Computed values

Sr3CaZr4N8 in C2/m; PBEsol; formation energy: -1.27 eV/atom
Heusler ZrCo2Al, Ge_Al, site fraction 1/8; PBEsol; density of states within about 0.4 eV of the Fermi energy: 0.578 states/eV per atom; spin polarization ratio near the Fermi energy: 32.91 %; total spin moment per cell: 8.868 μB; largest local magnetic moment (spin contribution): 0.672 μB
famatinite Cu3SbS4 in No. 121, Re_Cu (site 1 of 2), site fraction 1/12; PBEsol; energy of substitution: 1.48 eV
CoNi3Cu2(110) in No. 99, 5.2 Å slab; GAM; calculated E_gap: 0.00 eV
ThCr2Si2-type BaRh2As2(101) in No. 139, 7.7 Å slab; r2SCAN; specific surface energy: 0.79 J/m^2
HgB24P10As10Sb5 in No. 5; PBEsol (remark: doubtful: the moment doesn't fit the electron count, so bands are partly filled on this k-mesh); largest local magnetic moment (spin contribution): 0.038 μB
Rh2O3(II)-type diiron trioxide, Si_O (site 1 of 2), site fraction 1/24; r2SCAN+rVV10; calculated HOMO-LUMO gap: 0.000 eV
YAuIn in No. 157; HSE06; density of states within about 0.4 eV of the Fermi energy: 0.331 states/eV per atom
Cd2HfSnO6 in No. 146, Bi_Sn, site fraction 1/4; r2SCAN (remark: doubtful); total spin moment per cell: 0.926 μB
Ta3NbNi16Al4 in P-43m; HSE06; calculated E_gap: 0.00 eV
bismuth selenide iodide (BiSeI) in No. 62, (010) facet, 6.3 Å slab; r2SCAN; calculated E_gap: 1.64 eV; vs measured: bulk BiSeI (Pnma): optical gap = 1.32 eV (light polarised E perpendicular to c)
Ba6NiCu(11-20) in No. 163, 7.6 Å slab; PBEsol; specific surface energy: 0.48 J/m^2
Mg3Rh2Zn4 in C2/m; HSE06 (remark: doubtful: it includes the strain energy of another functional's geometry); formation energy: -0.41 eV/atom
Ti4C2SSe(11-20) in No. 187, 8.0 Å slab; HSE06; density of states within about 0.2 eV of the Fermi energy: 0.310 states/eV per atom
Y2IrAl3 in P63/mmc, La substituting for Y, 1 in 12; LDA; density of states within about 0.4 eV of the Fermi energy: 0.627 states/eV per atom
UCo3 in C2/m, Rh substituting for Co (site 1 of 3), 1 in 27; PBEsol; density of states within about 0.4 eV of the Fermi energy: 1.635 states/eV per atom
Sr2FeAsO6 in No. 87, Mn_Fe, site fraction 1/4; HSE06 (remark: not the ground state); calculated max. energy gap near E_F: 2.090 eV; calculated HOMO-LUMO gap: 2.090 eV; total spin moment per cell: 19 μB; largest local magnetic moment (spin contribution): 4.144 μB
La3LuO6 in R-3, neutral La-on-Lu antisite (site 1 of 2), 40-atom cell, from the pure elements; r2SCAN; defect formation enthalpy ΔH_f: 0.54 eV
Sc2Al in No. 194, In_Al, 16.7% In doping; r2SCAN; length of lattice vector a: 4.916 Å; lattice parameter c: 6.195 Å; average nearest-neighbor distance at the 11-coordinate dopant site: 3.142 Å; relative variation of the volume per atom: 1.435 %
BaVRuO6 in P312, (11-20) surface, 10.2 Å film; CHGNet 0.3.0 (machine-learned potential) (remark: not the ground state); specific surface energy: 0.21 J/m^2
BaScAuS3(010) in No. 11, 9.8 Å slab; HSE06; VBM depth below vacuum: 5.47 eV
Cs2SeF2Cl4 in I4/mmm, S substituting for Cl, 1 in 16; r2SCAN; total spin moment per cell: 1 μB; largest local magnetic moment (spin contribution): 0.585 μB
YCu3Al2 in Cmcm; r2SCAN; density of states within about 0.4 eV of the Fermi energy: 0.387 states/eV per atom
PdTeO3 in No. 11, H_O (3-fold site), site fraction 1/18; rVV10; total spin moment per cell: 1 μB; largest local magnetic moment (spin contribution): 0.262 μB